Hf4NbC4N [I4/m] by r²SCAN -> shear modulus 203 GPa, Young's modulus E 486 GPa
Ba3O2(O2) [Cmcm] by r²SCAN -> shear modulus 34 GPa, Young's modulus E 86 GPa
CuGd2TlO4 [P-3m1, no. 164] by r2SCAN+U+rVV10 -> shear modulus 34 GPa, Young's modulus E 91 GPa
RuTlTeO6 [P-31c, no. 163] by r²SCAN -> shear modulus 26 GPa, Young's modulus E 68 GPa
TiAsTe4 [Cm, no. 8] by r2SCAN+D4 -> shear modulus 15 GPa, Young's modulus E 39 GPa
W4V [I4/mmm, no. 139] by r²SCAN -> shear modulus 133 GPa, Young's modulus E 346 GPa
delafossite silver indium oxide [R-3m, no. 166] by r²SCAN -> shear modulus 32 GPa, Young's modulus E 88 GPa
RbTa8C4Se8 [P3m1] by r²SCAN -> shear modulus 26 GPa, Young's modulus E 66 GPa
Sc2HfTiIr4 [Pm] by r²SCAN -> shear modulus 80 GPa, Young's modulus E 212 GPa
V2ZrMg2O6 [Pnma, no. 62] by r2SCAN+U -> shear modulus 94 GPa, Young's modulus E 234 GPa
InNi7Ag23KF48 [P1, no. 1] by r2SCAN+U -> shear modulus 13 GPa, Young's modulus E 38 GPa
AlHf3C2 [C2/m, no. 12] by r²SCAN -> shear modulus 134 GPa, Young's modulus E 319 GPa
MgLi2O2 [P-3m1, no. 164] by r2SCAN+rVV10 -> shear modulus 94 GPa, Young's modulus E 224 GPa
Ga2ZnTi [P42/mmc, no. 131] by r²SCAN -> shear modulus 78 GPa, Young's modulus E 191 GPa
AlSmCaGeO6 [Pc, no. 7] by r²SCAN -> shear modulus 117 GPa, Young's modulus E 295 GPa
TlCd2O5B [Pbam, no. 55] by r²SCAN -> shear modulus 37 GPa, Young's modulus E 102 GPa
Ta2MoN5 [Cmcm] by r2SCAN+rVV10 -> shear modulus 92 GPa, Young's modulus E 246 GPa
Hf3Ba4O10 [I4/mmm, no. 139] by r²SCAN -> shear modulus 82 GPa, Young's modulus E 206 GPa
BaGe4O9 [Pca21] by r²SCAN -> shear modulus 49 GPa, Young's modulus E 126 GPa
lutetium molybdate (Lu2Mo3O12) [C2/c, no. 15] by r²SCAN -> shear modulus 39 GPa, Young's modulus E 101 GPa
Cs3BS3 [R-3c] by r²SCAN -> shear modulus 7 GPa, Young's modulus E 17 GPa
Co3Fe4Si [R-3m, no. 166] by r²SCAN -> shear modulus 114 GPa, Young's modulus E 287 GPa
Ga3O4 [P63mc, no. 186] by r²SCAN -> shear modulus 63 GPa, Young's modulus E 164 GPa
BeBaSi2S6 [I4/mcm, no. 140] by r2SCAN+rVV10 -> shear modulus 18 GPa, Young's modulus E 46 GPa